DFT results

Pb2Bi2Fe2ZrTiO12 [C2] by PBEsol (remark: not the ground state; doubtful: the cell and its end members may not have kept one structure) -> energy of mixing from PbBiFeTiO6 and PbBiFeZrO6 in the Imm2 structure -0.951 meV/atom